{"formula": "amorphous InZnO_x (In/Zn = 1/1)", "case": "O atom (neighbours In at 2.11 Å (which has 5 O), In at 2.30 Å (6 O), In at 2.31 Å (6 O), Zn at 2.45 Å (5 O)), defect-free, quenched sample 2, 1 eV broadening, energy scale calibrated to ZnO's measured peak", "xc": "LAK with a full core hole on r²SCAN geometries", "remark": "such values missed their lab check; a learned potential made the glass", "O K-edge onset energy (σ = 0.25 Mb) [eV]": 530.72, "intensity-weighted mean energy of the O K-edge absorption (528–548 eV) [eV]": 537.58, "O K-edge XANES peak energy (peak 1 of 2) [eV]": 533.3, "hν at the 2nd of 2 O K-edge absorption maxima [eV]": 537.3}
{"formula": "amorphous 1:2:1 indium-gallium-zinc oxide", "case": "O atom (neighbours Ga at 1.82 Å (which has 4 O), In at 2.06 Å (4 O), In at 2.24 Å (5 O); 3.21 Å from the defect) at an O vacancy (charge +2; the missing O was bonded to 2 Ga and 1 Zn; nearest metals Zn at 2.1 Å, Ga at 2.7 Å, Ga at 2.9 Å, Ga at 3.3 Å and Ga at 3.3 Å), 1 eV broadening, energy scale calibrated to ZnO's measured peak", "xc": "r²SCAN with a full core hole", "remark": "such values missed their lab check; a learned potential made the glass; includes a lasting rearrangement of the glass", "O K-edge onset energy (σ = 0.25 Mb) [eV]": 531.59, "intensity-weighted mean energy of the O K-edge absorption (528–548 eV) [eV]": 538.51, "O K-edge XANES peak energy (peak 1 of 4) [eV]": 532.8, "hν at the 2nd of 4 O K-edge absorption maxima [eV]": 535.5, "hν at O K-edge XAS peak 3 of 4 [eV]": 537.2, "O K-edge XAS peak position (4th of 4 peaks) [eV]": 546.1}
{"formula": "amorphous In-Ga oxide (In:Ga = 3:1)", "case": "O atom (of those within 4 Å) whose 1s level changes most at an O vacancy (charge +2)", "xc": "r²SCAN with a full core hole", "remark": "such values missed their lab check; a learned potential made the glass; some sites include a lasting rearrangement of the glass", "photon energy at which the O K-edge absorption cross-section rises to 0.25 Mb (mean of the 4 sites where the absorber is bonded to 4 In, 1 eV broadening, calibrated on the experimental ZnO peak) [eV]": 531.21, "site-averaged O K-edge XANES centroid (16 sites, range 528–548 eV, broadening 1 eV, aligned to the experimental ZnO peak) [eV]": 538.35, "centroid energy Ec of the O K-edge X-ray absorption spectrum (integration window 528–548 eV, 1 eV broadening, measured ZnO peak as energy calibrant, smallest value for 16 sites) [eV]": 537.72, "highest O K-edge XAS centroid among 16 sites (528–548 eV window, 1 eV broadening, aligned to the experimental peak of ZnO) [eV]": 538.77, "1σ of the O K-edge XANES centroid (N = 16 sites) [eV]": 0.23, "mean O K-edge absorption centroid energy of the 5 O atoms bonded to 2 In and 1 Ga (window 528–548 eV, broadening 1 eV, energy scale calibrated to the measured peak of ZnO) [eV]": 538.36}
{"formula": "amorphous InGaZnO4 of low density (5.24 g/cm³)", "case": "O atom (neighbours Ga at 1.83 Å (which has 4 O), Ga at 1.86 Å (5 O), Zn at 1.95 Å (3 O)), defect-free, quenched sample 3, 1 eV broadening, energy scale calibrated to ZnO's measured peak", "xc": "r²SCAN with a full core hole", "remark": "such values missed their lab check; a learned potential made the glass", "O K-edge onset energy (σ = 0.25 Mb) [eV]": 532.46, "intensity-weighted mean energy of the O K-edge absorption (528–548 eV) [eV]": 538.89, "O K-edge XAS peak position (only peak) [eV]": 536.8}
{"formula": "amorphous 5:1:3 indium-gallium-zinc oxide", "case": "O atom (neighbours Zn at 2.11 Å (which has 4 O), In at 2.12 Å (5 O), Zn at 2.20 Å (5 O), In at 2.32 Å (5 O); 2.54 Å from the defect) at an O vacancy (charge +2; the missing O was bonded to 3 In; nearest metals In at 2.3 Å, In at 2.6 Å, In at 2.6 Å, Zn at 2.9 Å and In at 2.9 Å), 1 eV broadening, energy scale calibrated to ZnO's measured peak", "xc": "r²SCAN with half a core hole", "remark": "such values missed their lab check; a learned potential made the glass", "O K-edge onset energy (σ = 0.25 Mb) [eV]": 530.72, "intensity-weighted mean energy of the O K-edge absorption (528–548 eV) [eV]": 538.05, "O K-edge XANES peak energy (peak 1 of 2) [eV]": 534.2, "hν at the 2nd of 2 O K-edge absorption maxima [eV]": 537.2}
{"formula": "amorphous In-Ga-Zn oxide (In:Ga:Zn = 2:1:1)", "case": "O atom (neighbours Ga at 2.03 Å (which has 5 O), In at 2.03 Å (4 O), In at 2.14 Å (5 O), In at 2.39 Å (7 O); 2.75 Å from the defect) at an O vacancy (charge +2; the missing O was bonded to 3 In and 1 Zn; nearest metals In at 2.4 Å, Zn at 2.5 Å, In at 2.6 Å, In at 2.6 Å and In at 3.4 Å), 1 eV broadening, energy scale calibrated to ZnO's measured peak", "xc": "LAK with a full core hole on r²SCAN geometries", "remark": "such values missed their lab check; a learned potential made the glass", "O K-edge onset energy (σ = 0.25 Mb) [eV]": 531.10, "intensity-weighted mean energy of the O K-edge absorption (528–548 eV) [eV]": 538.78, "O K-edge XANES peak energy (peak 1 of 3) [eV]": 532.3, "hν at the 2nd of 3 O K-edge absorption maxima [eV]": 535.3, "hν at O K-edge XAS peak 3 of 3 [eV]": 540.4}
{"formula": "amorphous In-Ga-Zn oxide (In:Ga:Zn = 2:1:2)", "case": "O atom (neighbours Zn at 1.92 Å (which has 4 O), Zn at 2.01 Å (5 O), In at 2.06 Å (4 O), Zn at 2.07 Å (5 O)), defect-free, quenched sample 1, 1 eV broadening, energy scale calibrated to ZnO's measured peak", "xc": "LAK with a full core hole on r²SCAN geometries", "remark": "such values missed their lab check; a learned potential made the glass", "O K-edge onset energy (σ = 0.25 Mb) [eV]": 531.83, "intensity-weighted mean energy of the O K-edge absorption (528–548 eV) [eV]": 538.56, "O K-edge XANES peak energy (peak 1 of 4) [eV]": 535.6, "hν at the 2nd of 4 O K-edge absorption maxima [eV]": 537.2, "hν at O K-edge XAS peak 3 of 4 [eV]": 544.0, "O K-edge XAS peak position (4th of 4 peaks) [eV]": 546.6}
{"formula": "amorphous 10:1:1 indium-gallium-zinc oxide", "case": "O atom (neighbours In at 2.16 Å (which has 5 O), In at 2.18 Å (5 O), In at 2.29 Å (6 O), In at 2.32 Å (7 O)), defect-free, quenched sample 2, 1 eV broadening, energy scale calibrated to ZnO's measured peak", "xc": "r²SCAN with a full core hole", "remark": "such values missed their lab check; a learned potential made the glass", "O K-edge onset energy (σ = 0.25 Mb) [eV]": 531.66, "intensity-weighted mean energy of the O K-edge absorption (528–548 eV) [eV]": 537.80, "O K-edge XANES peak energy (peak 1 of 2) [eV]": 533.5, "hν at the 2nd of 2 O K-edge absorption maxima [eV]": 537.7}
{"formula": "amorphous InGaO_x (In/Ga = 1/1)", "case": "O atom (neighbours Ga at 1.82 Å (which has 4 O), In at 2.03 Å (6 O), In at 2.16 Å (6 O)), defect-free, quenched sample 4, 1 eV broadening, energy scale calibrated to ZnO's measured peak", "xc": "LAK with a full core hole on r²SCAN geometries", "remark": "such values missed their lab check; a learned potential made the glass", "O K-edge onset energy (σ = 0.25 Mb) [eV]": 531.98, "intensity-weighted mean energy of the O K-edge absorption (528–548 eV) [eV]": 538.50, "O K-edge XANES peak energy (peak 1 of 4) [eV]": 533.7, "hν at the 2nd of 4 O K-edge absorption maxima [eV]": 537.2, "hν at O K-edge XAS peak 3 of 4 [eV]": 541.4, "O K-edge XAS peak position (4th of 4 peaks) [eV]": 546.5}
{"formula": "amorphous 1:1:4 indium-gallium-zinc oxide", "case": "random O atom, defect-free", "xc": "r²SCAN with a full core hole", "remark": "such values missed their lab check; a learned potential made the glass", "O K-edge onset (σ = 0.25 Mb, 1 eV broadening, calibrated to expt. ZnO peak, avg. of 32 sites) [eV]": 532.11, "oxygen K-edge X-ray absorption threshold, lowest of 32 sites, taken where the cross section reaches 0.25 Mb with 1 eV broadening and calibration against the measured peak of ZnO [eV]": 531.26, "highest site-resolved O K-edge NEXAFS onset (32 sites, threshold of 0.25 Mb, spectra broadened by 1 eV and calibrated to the experimental peak of ZnO) [eV]": 532.98, "1σ dispersion in the onset position of the oxygen K absorption edge over 32 sites [eV]": 0.44, "average O K-edge XAS onset for the 6 atoms with 1 Ga and 2 Zn nearest neighbors (σ_abs = 0.25 Mb, 1 eV broadening, calibrated against the measured peak of ZnO) [eV]": 532.09, "average O K-edge XAS onset for the 4 atoms with 1 Ga and 3 Zn nearest neighbors (σ_abs = 0.25 Mb, 1 eV broadening, calibrated against the measured peak of ZnO) [eV]": 532.53}
{"formula": "amorphous 4:2:3 indium-gallium-zinc oxide", "case": "O atom (neighbours Ga at 1.81 Å (which has 4 O), Zn at 1.92 Å (4 O), In at 2.23 Å (5 O); 3.45 Å from the defect) at an O vacancy (charge 0; the missing O was bonded to 2 In and 2 Zn; nearest metals In at 1.7 Å, In at 2.2 Å, Zn at 2.2 Å, Zn at 2.6 Å and In at 3.4 Å), 1 eV broadening, energy scale calibrated to ZnO's measured peak", "xc": "r²SCAN with half a core hole", "remark": "such values missed their lab check; a learned potential made the glass", "O K-edge onset energy (σ = 0.25 Mb) [eV]": 531.48, "intensity-weighted mean energy of the O K-edge absorption (528–548 eV) [eV]": 538.76, "O K-edge XANES peak energy (peak 1 of 3) [eV]": 536.1, "hν at the 2nd of 3 O K-edge absorption maxima [eV]": 542.8, "hν at O K-edge XAS peak 3 of 3 [eV]": 545.7}
{"formula": "amorphous 3:1:2 indium-gallium-zinc oxide", "case": "O atom (neighbours Ga at 1.83 Å (which has 5 O), Zn at 1.90 Å (4 O), In at 2.12 Å (6 O)), defect-free, quenched sample 4, 1 eV broadening, energy scale calibrated to ZnO's measured peak", "xc": "r²SCAN with a full core hole", "remark": "such values missed their lab check; a learned potential made the glass", "O K-edge onset energy (σ = 0.25 Mb) [eV]": 532.08, "intensity-weighted mean energy of the O K-edge absorption (528–548 eV) [eV]": 538.92, "O K-edge XANES peak energy (peak 1 of 3) [eV]": 534.1, "hν at the 2nd of 3 O K-edge absorption maxima [eV]": 539.6, "hν at O K-edge XAS peak 3 of 3 [eV]": 543.9}
{"formula": "amorphous 4:1:1 indium-gallium-zinc oxide", "case": "O atom (neighbours In at 2.06 Å (which has 5 O), In at 2.07 Å (6 O), In at 2.13 Å (6 O)), defect-free, quenched sample 1, 1 eV broadening, energy scale calibrated to ZnO's measured peak", "xc": "r²SCAN with a full core hole", "remark": "such values missed their lab check; a learned potential made the glass", "O K-edge onset energy (σ = 0.25 Mb) [eV]": 531.36, "intensity-weighted mean energy of the O K-edge absorption (528–548 eV) [eV]": 538.26, "O K-edge XANES peak energy (peak 1 of 3) [eV]": 533.4, "hν at the 2nd of 3 O K-edge absorption maxima [eV]": 538.1, "hν at O K-edge XAS peak 3 of 3 [eV]": 540.6}
{"formula": "amorphous In2O3 (a-In2O3)", "case": "O atom (neighbours In at 1.99 Å (which has 5 O), In at 2.06 Å (6 O), In at 2.11 Å (6 O)), defect-free, quenched sample 3, 1 eV broadening, energy scale calibrated to ZnO's measured peak", "xc": "r²SCAN with half a core hole", "remark": "such values missed their lab check; a learned potential made the glass", "O K-edge onset energy (σ = 0.25 Mb) [eV]": 531.51, "intensity-weighted mean energy of the O K-edge absorption (528–548 eV) [eV]": 538.74, "O K-edge XANES peak energy (peak 1 of 5) [eV]": 533.3, "hν at the 2nd of 5 O K-edge absorption maxima [eV]": 536.0, "hν at O K-edge XAS peak 3 of 5 [eV]": 537.9, "O K-edge XAS peak position (4th of 5 peaks) [eV]": 539.8}
{"formula": "amorphous 5:1:6 indium-gallium-zinc oxide", "case": "O atom (neighbours Ga at 1.91 Å (which has 5 O), Zn at 1.94 Å (4 O), In at 2.08 Å (5 O)), defect-free, quenched sample 2, 1 eV broadening, energy scale calibrated to ZnO's measured peak", "xc": "LAK with a full core hole on r²SCAN geometries", "remark": "such values missed their lab check; a learned potential made the glass", "O K-edge onset energy (σ = 0.25 Mb) [eV]": 531.11, "intensity-weighted mean energy of the O K-edge absorption (528–548 eV) [eV]": 538.52, "O K-edge XANES peak energy (peak 1 of 3) [eV]": 534.3, "hν at the 2nd of 3 O K-edge absorption maxima [eV]": 538.9, "hν at O K-edge XAS peak 3 of 3 [eV]": 546.4}
{"formula": "amorphous InZnO_x (In/Zn = 1/3)", "case": "O atom (neighbours Zn at 1.94 Å (which has 4 O), Zn at 1.96 Å (3 O), Zn at 2.16 Å (5 O), In at 2.27 Å (6 O); 2.52 Å from the defect) at an O vacancy (charge +2; the missing O was bonded to 1 In and 3 Zn; nearest metals Zn at 2.1 Å, In at 2.2 Å, Zn at 2.3 Å, Zn at 2.4 Å and In at 3.4 Å), 1 eV broadening, energy scale calibrated to ZnO's measured peak", "xc": "r²SCAN with a full core hole", "remark": "such values missed their lab check; a learned potential made the glass; includes a lasting rearrangement of the glass", "O K-edge onset energy (σ = 0.25 Mb) [eV]": 531.57, "intensity-weighted mean energy of the O K-edge absorption (528–548 eV) [eV]": 538.38, "O K-edge XANES peak energy (peak 1 of 4) [eV]": 533.7, "hν at the 2nd of 4 O K-edge absorption maxima [eV]": 536.9, "hν at O K-edge XAS peak 3 of 4 [eV]": 538.8, "O K-edge XAS peak position (4th of 4 peaks) [eV]": 545.7}
{"formula": "amorphous 1:3:6 indium-gallium-zinc oxide", "case": "O atom (neighbours Ga at 1.90 Å (which has 4 O), Zn at 1.92 Å (4 O), Zn at 2.03 Å (4 O), Zn at 2.09 Å (5 O)), defect-free, quenched sample 3, 1 eV broadening, energy scale calibrated to ZnO's measured peak", "xc": "r²SCAN with half a core hole", "remark": "such values missed their lab check; a learned potential made the glass", "O K-edge onset energy (σ = 0.25 Mb) [eV]": 532.28, "intensity-weighted mean energy of the O K-edge absorption (528–548 eV) [eV]": 539.09, "O K-edge XANES peak energy (peak 1 of 3) [eV]": 534.5, "hν at the 2nd of 3 O K-edge absorption maxima [eV]": 538.2, "hν at O K-edge XAS peak 3 of 3 [eV]": 539.6}
{"formula": "amorphous 1:1:2 indium-gallium-zinc oxide", "case": "O atom (neighbours Ga at 1.84 Å (which has 5 O), Zn at 1.96 Å (4 O), In at 2.09 Å (6 O)), defect-free, quenched sample 1, 1 eV broadening, energy scale calibrated to ZnO's measured peak", "xc": "LAK with a full core hole on r²SCAN geometries", "remark": "such values missed their lab check; a learned potential made the glass", "O K-edge onset energy (σ = 0.25 Mb) [eV]": 532.32, "intensity-weighted mean energy of the O K-edge absorption (528–548 eV) [eV]": 538.19, "O K-edge XANES peak energy (peak 1 of 2) [eV]": 534.4, "hν at the 2nd of 2 O K-edge absorption maxima [eV]": 537.8}
{"formula": "amorphous 3:1:1 indium-gallium-zinc oxide", "case": "O atom (neighbours Ga at 1.85 Å (which has 4 O), In at 2.10 Å (5 O), In at 2.19 Å (6 O)), defect-free, quenched sample 2, 1 eV broadening, energy scale calibrated to ZnO's measured peak", "xc": "r²SCAN with half a core hole", "remark": "such values missed their lab check; a learned potential made the glass", "O K-edge onset energy (σ = 0.25 Mb) [eV]": 531.95, "intensity-weighted mean energy of the O K-edge absorption (528–548 eV) [eV]": 538.45, "O K-edge XANES peak energy (peak 1 of 2) [eV]": 534.6, "hν at the 2nd of 2 O K-edge absorption maxima [eV]": 537.4}
{"formula": "amorphous Ga2O3 (a-Ga2O3)", "case": "O atom (neighbours Ga at 1.90 Å (which has 4 O), Ga at 2.00 Å (4 O), Ga at 2.12 Å (4 O), Ga at 2.14 Å (5 O); 2.28 Å from the defect) at an O vacancy (charge 0; the missing O was bonded to 3 Ga; nearest metals Ga at 1.5 Å, Ga at 1.7 Å, Ga at 2.0 Å, Ga at 2.8 Å and Ga at 3.1 Å), 1 eV broadening, energy scale calibrated to ZnO's measured peak", "xc": "LAK with a full core hole on r²SCAN geometries", "remark": "such values missed their lab check; a learned potential made the glass", "O K-edge onset energy (σ = 0.25 Mb) [eV]": 532.51, "intensity-weighted mean energy of the O K-edge absorption (528–548 eV) [eV]": 538.41, "O K-edge XAS peak position (only peak) [eV]": 534.3}